Computed values

CuBO2 in I-42d, N on the O site | r²SCAN with HSE06 band edges | number of unpaired electrons in the 0 charge state 1 | number of unpaired electrons in the -1 charge state 0.00
åkermanite-type Sr2CuSi2O7 | r2SCAN meta-GGA | average volume per atom 13.9 Å3/atom
rhombohedral AgBiSe2 in R-3m, (10-14) surface, ending in AgBiSe2 over AgBiSe2, from the bulk band edges | HSE06 hybrid DFT | ionization potential 4.72 eV
RbCu2VS4 in Ama2, Cu-site vacancy, Wyckoff 4a (0, 0, 0.26), at the chemical potential limit that most favors the defect | r²SCAN with HSE06 band edges | formation energy with the Fermi level at midgap 0.24 eV
La3AgSnS7(10-10) in P63, S termination above S and La | r2SCAN meta-GGA | occupied surface-state level above the bulk VBM 0.15 eV | average surface stress (f_xx + f_yy)/2 (positive in tension) 0.9 N/m
Mg3ZnTe4(210) in P-43m, a half layer of MgZn termination above Te | r²SCAN+rVV10 | occupied surface-state level above the bulk VBM 0.96 eV | average surface stress (f_xx + f_yy)/2 (positive in tension) 0.0 N/m
antifluorite Mg2C, Ni on the Mg site | r²SCAN with HSE06 band edges (remark: further charges may be stable) | (3+/2+) defect level above the top of the valence band 0.09 eV | (3+/2+) defect level below the bottom of the conduction band 1.31 eV | (2+/0) defect level above the top of the valence band 0.50 eV | (2+/0) defect level below the bottom of the conduction band 0.90 eV | acceptor ionization energy (0/-) 0.69 eV | (0/-) defect level below the bottom of the conduction band 0.71 eV
C4H5AgN2 in P21/c | r²SCAN+rVV10 with HSE06 band edges | n-type doping limit below the CBM 1.61 eV
LaTa3O9(001) in Pnma, 2 Ta termination above O, from the bulk band edges | HSE06 hybrid DFT | ionization potential 6.61 eV
wolframite-type GaTaO4(111), O termination above O and O, from the bulk band edges | HSE06 hybrid DFT | ionization potential 8.71 eV
tetragonal Mo2N(110), Mo2N termination above Mo2N | r2SCAN meta-GGA | average surface stress (f_xx + f_yy)/2 (positive in tension) -0.4 N/m
BaAu2Se2(110) in I41/amd, a half layer of Au termination above BaSe2, from the bulk band edges | HSE06 hybrid DFT | ionization potential 6.02 eV
CaAl2Se2S2(011) in Cccm, SeS termination above Al, from the bulk band edges | r2SCAN meta-GGA | ionization potential 6.77 eV
AgCuIn2Se4(110) in I-4, Se termination above AgIn, from the bulk band edges | HSE06 hybrid DFT | CBM depth below vacuum 4.95 eV
In4Sn3O12(310) in P1, InO3 termination above In3Sn2O6, from the bulk band edges | r2SCAN meta-GGA | CBM depth below vacuum 5.22 eV
HgBeSe2 in I-42d, Se on the Hg site | r²SCAN with HSE06 band edges (remark: further charges may be stable) | number of unpaired electrons in the +2 charge state 0.00 | number of unpaired electrons in the +1 charge state 1 | number of unpaired electrons in the 0 charge state 0.00 | number of unpaired electrons in the -2 charge state 0.00
HgCdTe2 in Cm | r²SCAN+rVV10 | nearest-neighbour bond length d(Cd–Te) 2.82 Å | nearest-neighbour bond length d(Hg–Te) 2.83 Å
diamond-cubic C, diffusion of the N_C-V_C complex, -1 charge state, unpaired electrons: 2 | HSE06 hybrid DFT (remark: If the spin changes on the way, to 0 unpaired electrons, the barrier in r2SCAN could be as low as 5.76 eV; If the spin changes on the way, to 0 unpaired electrons, the barrier in HSE06 could be as low as 6.05 eV, or lower if opposite spins part) | E_mig for 3D diffusion 6.75 eV | peak energy of the highest guest-atom jump 5.16 eV
Mo2RuB2 in Pnnm, (110) surface, ending in Ru over Mo | r2SCAN meta-GGA | average surface stress (f_xx + f_yy)/2 (positive in tension) 2.2 N/m
BaYCo2O5 in Pmma | r2SCAN meta-GGA | computed smallest direct band-gap energy E_g,dir 0.24 eV
Sr14Sn3As12 in R3 | r²SCAN+rVV10 | nearest-neighbour bond length d(Sn–As) 2.62 Å | nearest-neighbour bond length d(Sr–As) 3.08 Å
BaPt2O6(10-12) in P-31m, a half layer of BaO2 termination above O | r2SCAN meta-GGA | E_surf 0.94 J m⁻²
Cs3W2Cl9(10-11) in P63/mmc, Cl termination above Cs | r²SCAN+U+rVV10 | computed forbidden gap width at the crystal surface 3.38 eV
Ra2SrSe3 in P-3m1, Li on the Sr site | r²SCAN+rVV10 with HSE06 band edges (remark: further charges may be stable) | free-to-bound emission linewidth at 300 K (electron capture in charge state 0) 0.39 eV
YWN3 in C2/c, (11-1) surface, ending in W over YN | r2SCAN meta-GGA | perpendicular relaxation of the outermost tungsten atoms away from the slab's central plane 0.22 Å
Sr2AgAuO4 in C2/m, (010) surface, ending in AgAuO2 over O, from the bulk band edges | r2SCAN meta-GGA | CBM depth below vacuum 4.55 eV
Pr5Si2O8(SeO3)3F in P-1, S on the F site, under the most favorable growth conditions for the defect | r²SCAN with HSE06 band edges (remark: further charges may be stable) | defect formation energy of the +3 charge state for E_F at the valence band edge -0.48 eV | defect formation energy of the +2 charge state for E_F at the valence band edge 1.08 eV | defect formation energy of the +1 charge state for E_F at the valence band edge 2.86 eV | defect formation energy of the 0 charge state for E_F at the valence band edge 5.60 eV | defect formation energy of the -1 charge state for E_F at the valence band edge 7.54 eV
Sr3InRhO6 in R-3c, Li on the Sr site | r²SCAN with HSE06 band edges (remark: further charges may be stable) | free-to-bound emission linewidth at 300 K (electron capture in charge state 0) 0.52 eV
LiEu2IrO6(010) in P21/c, O termination above O | r2SCAN meta-GGA | average surface stress (f_xx + f_yy)/2 (positive in tension) 0.1 N/m
9R-BaSiO3, O-site vacancy, 18h site at (0.14, 0.86, 0.56), under the most favorable growth conditions for the defect | r²SCAN with HSE06 band edges (remark: further charges may be stable) | defect formation energy of the +2 charge state for E_F at the valence band edge -5.71 eV | defect formation energy of the +1 charge state for E_F at the valence band edge -2.06 eV | defect formation energy of the 0 charge state for E_F at the valence band edge 1.69 eV
Sr2P2S6 in P21/c, O on S's site, site 4e at 0.09 0.2 0.94, in the growth that favours it most | r²SCAN with HSE06 band edges (remark: further charges may be stable) | defect formation energy of the 0 charge state for E_F at the valence band edge 0.45 eV
Mg3ZnO4 in P-43m, (110) surface, ending in Mg2O2 over MgZnO2, from the bulk band edges | HSE06 hybrid DFT | CBM depth below vacuum 2.22 eV